When AlTc7Nb6 (space group R-3) is calculated with r2SCAN meta-GGA, the formation energy per atom is -0.4 eV atom⁻¹.
When LiRh3O6 (space group C2/m) is calculated with SCAN, the formation energy per atom is -1.1 eV atom⁻¹.
We ran r2SCAN meta-GGA on Hf2Al2C3Bi (space group R-3m) and found that its formation energy per atom is -0.6 eV atom⁻¹.
We ran r2SCAN meta-GGA on Ag2CuTi (space group Pmmn) and found that its formation energy per atom is 0.1 eV atom⁻¹.